- Ca2SCl2 (space group R-3m), free-standing 2D crystal, 3 layers: LDA electron affinity 3.8 eV
- MgCdS2(100) surface (space group Pna21), 7.1 Å film: HSE06 electron affinity 3.5 eV